Calculated properties

AlB3O6 in P63/mmc was studied in GGA-PBE, where its volume equals 11.7 Å3/atom.